With hybrid DFT (HSE06), we obtain for LaAcO2Te [Cmcm] a theoretical smallest direct gap of 1.29 eV, a theoretical band gap including spin-orbit coupling of 1.15 eV, a mass density of 6.19 g/cc and an energy relative to competing phases of 648 meV per atom.
With hybrid DFT (HSE06), we obtain for Pa4Lu3LaO16 [P-4m2] an E_form of -3.83 eV per atom.
Calculations on Ba3Ge4Se [P63mc] with DFT (r2SCAN) yield an E_form of -0.93 eV per atom.
Calculations on the (10-1) surface plane of Ta11TiHfBi3O36 [P1] with DFT (r2SCAN) yield a surface energy γ of 0.82 J m-2.